{"compound": "Ba3In2O5Se", "space_group": "P4/mmm, tetragonal", "system": "phosphorus-on-selenium substitution, 1 out of 4", "method": "SOGGA", "calculated ε(lowest unoccupied) − ε(highest occupied) [eV]": 0.000}
{"compound": "NbOsSb", "space_group": "F-43m, cubic", "system": "neutral osmium-on-antimony antisite, cell size N_atoms = 24", "method": "r²SCAN+SOC", "calculated ε(lowest unoccupied) − ε(highest occupied) [eV]": 0.000}
{"compound": "hexagonal WSi2", "system": "gold-on-silicon substitution, 1 out of 18", "method": "HSE06", "calculated ε(lowest unoccupied) − ε(highest occupied) [eV]": 0.000}
{"compound": "Mg3Cd2Zn3O8", "space_group": "Cm, monoclinic", "system": "neutral zinc vacancy (site 3 of 3), cell size N_atoms = 32", "method": "HSE06", "calculated ε(lowest unoccupied) − ε(highest occupied) [eV]": 1.055, "M_tot per cell [Bohr magnetons]": 2, "highest spin magnetic moment among all atomic sites [Bohr magnetons]": 0.628}